Computed values

r2SCAN+rVV10 gives monoclinic Br5CaGeK (space group C2/c, monoclinic) a V/N of 34.0 Å³/atom.